In6As5N (space group P31m) | BEEF-vdW (remark: without LO-TO splitting) | highest-frequency Γ mode without LO–TO splitting: 440 1/cm
H2GaCl5 (space group P1) | PET-OMAD-S+D3(BJ) (machine-learned potential) (remark: without LO-TO splitting) | highest-frequency Γ mode without LO–TO splitting: 2538 1/cm
Cs4H2ClBr (space group P2/m), at 6 GPa | PET-OMAD-S (machine-learned potential) (remark: without LO-TO splitting) | highest-frequency Γ mode without LO–TO splitting: 806 1/cm
L12 Pd3Sn | LDA (remark: without LO-TO splitting) | highest-frequency Γ mode without LO–TO splitting: 213 1/cm
SnMo3S5Te3 (space group P3m1) | r2SCAN+D3(BJ) (remark: without LO-TO splitting) | highest-frequency Γ mode without LO–TO splitting: 436 1/cm
Au6TeSe6 (space group R-3m) | GGA-PBEsol (remark: without LO-TO splitting) | highest-frequency Γ mode without LO–TO splitting: 212 1/cm
Hf3TiC4 (space group I4/mmm) | PET-OMat-S (machine-learned potential) (remark: without LO-TO splitting) | highest-frequency Γ mode without LO–TO splitting: 656 1/cm
In6PBi4Sb (space group P3m1) | r²SCAN (remark: without LO-TO splitting) | highest-frequency Γ mode without LO–TO splitting: 290 1/cm